{"formula": "amorphous mixed oxide of indium, gallium and zinc in the atomic proportions 4:1:1", "case": "In atom (bonded to 6 O; 3.42 Å from the defect) at an O vacancy (charge +2; the missing O was bonded to 2 In and 2 Zn; nearest metals In at 2.0 Å, Zn at 2.4 Å, In at 2.7 Å, Zn at 2.8 Å and In at 3.4 Å)", "xc": "HSE06 on r2SCAN geometries", "remark": "such values missed their lab check, which had only other elements; a learned potential made the glass; includes a lasting rearrangement of the glass", "¹¹⁵In NQCC (C_Q) [MHz]": 220}
{"formula": "low-density amorphous InGaZnO4 (4.75 g/cm³)", "case": "In atom (with a share of the trapped electrons; neighbours O at 2.06, 2.13 and 2.22 Å; nearest metal Zn at 2.92 Å; 5.11 Å from the defect) at interstitial H (charge -1; as a hydroxyl; nearest metals Zn at 2.3 Å, In at 2.6 Å, In at 2.7 Å, In at 2.8 Å and Ga at 2.9 Å)", "xc": "HSE06 on r2SCAN geometries", "remark": "such values missed their lab check, which had only other elements; a learned potential made the glass; metals trap two of the electrons, and in HSE06 such forms are almost never as stable as charge +1; includes a lasting rearrangement of the glass", "¹¹⁵In NQCC (C_Q) [MHz]": 263, "η_Q": 0.74}
{"formula": "amorphous In-Zn oxide (In:Zn = 1:1)", "case": "In atom (neighbours O at 2.01, 2.08, 2.27 and 2.28 Å; H at 1.87 Å; nearest metal Zn at 2.99 Å; 1.87 Å from the defect) at an O vacancy holding one H (charge +1; as H on metal; the missing O was bonded to 4 In; nearest metals In at 2.1 Å, In at 2.2 Å, In at 2.2 Å, In at 2.4 Å and Zn at 3.5 Å)", "xc": "HSE06 on r2SCAN geometries", "remark": "such values missed their lab check, which had only other elements; a learned potential made the glass; the sign means little, as η is near 1", "¹¹⁵In NQCC (C_Q) [MHz]": -254, "η_Q": 0.90}
{"formula": "amorphous In-Ga-Zn oxide (In:Ga:Zn = 3:1:2)", "case": "In atom (bonded to 5 O; 3.38 Å from the defect) at an O vacancy holding one H (charge -1; as H on metal; the missing O was bonded to 4 In; nearest metals In at 1.9 Å, In at 2.0 Å, In at 2.3 Å, In at 2.3 Å and Ga at 3.5 Å)", "xc": "HSE06 on r2SCAN geometries", "remark": "such values missed their lab check, which had only other elements; a learned potential made the glass; metals trap two of the electrons, and in HSE06 such forms are almost never as stable as charge +1", "¹¹⁵In NQCC (C_Q) [MHz]": -160}
{"formula": "amorphous mixed oxide of indium, gallium and zinc in the atomic proportions 5:1:3", "case": "In atom (bonded to 5 O; to 6 O without the defect; 3.92 Å from the defect) at interstitial H (charge -1; as a hydroxyl; nearest metals Zn at 2.4 Å, In at 2.5 Å, In at 2.6 Å, In at 2.9 Å and In at 3.1 Å)", "xc": "r²SCAN", "remark": "such values missed their lab check, which had only other elements; a learned potential made the glass; it may ionize in a larger cell; metals trap two of the electrons, and in HSE06 such forms are almost never as stable as charge +1; includes a lasting rearrangement of the glass", "¹¹⁵In NQCC (C_Q) [MHz]": 169, "η_Q": 0.65}
{"formula": "amorphous mixed oxide of indium, gallium and zinc in the atomic proportions 2:1:1", "case": "In atom (bonded to 6 O; 3.91 Å from the defect) at interstitial H (charge -1; as a hydroxyl; nearest metals Ga at 2.4 Å, Ga at 2.7 Å, In at 2.7 Å, Ga at 2.8 Å and Ga at 3.1 Å)", "xc": "HSE06 on r2SCAN geometries", "remark": "such values missed their lab check, which had only other elements; a learned potential made the glass; the structure isn't a minimum in HSE06; it may ionize in a larger cell; metals trap two of the electrons, and in HSE06 such forms are almost never as stable as charge +1", "¹¹⁵In NQCC (C_Q) [MHz]": -166}
{"formula": "amorphous mixed oxide of indium, gallium and zinc in the atomic proportions 2:1:2", "case": "In atom (bonded to 6 O; 3.54 Å from the defect) at an O vacancy holding two H (charge 0; as two H on metals; the missing O was bonded to 2 In, 1 Ga and 1 Zn; nearest metals Zn at 1.9 Å, In at 2.2 Å, Ga at 2.3 Å, In at 2.6 Å and Zn at 3.1 Å)", "xc": "LAK on r2SCAN geometries", "remark": "such values missed their lab check, which had only other elements; a learned potential made the glass; includes a lasting rearrangement of the glass", "¹¹⁵In NQCC (C_Q) [MHz]": 111}
{"formula": "amorphous mixed oxide of indium, gallium and zinc in the atomic proportions 10:1:1", "case": "In atom (bonded to 6 O; 3.39 Å from the defect) at an O vacancy holding one H (charge +1; as H on metal; the missing O was bonded to 2 In, 1 Ga and 1 Zn; nearest metals In at 2.1 Å, Zn at 2.2 Å, In at 2.2 Å, Ga at 2.4 Å and In at 3.6 Å)", "xc": "HSE06 on r2SCAN geometries", "remark": "such values missed their lab check, which had only other elements; a learned potential made the glass; the sign means little, as η is near 1", "¹¹⁵In NQCC (C_Q) [MHz]": -145}